At the HSE03 level, SnTaZrSe6 in #156 shows a calculated energy band gap of 0.0 eV.

At the HSE06 hybrid DFT level, CdSiN2 in I-42d (remark: doubtful: it includes the strain energy of another functional's geometry) shows an enthalpy of formation of -0.6 eV atom⁻¹.

According to HSE06 hybrid DFT, TaNa3S4 in #121 has a K0 of 24 GPa.

At the HSE06 hybrid DFT level, VTi2C2Si in #187 shows an enthalpy of formation of -0.9 eV atom⁻¹.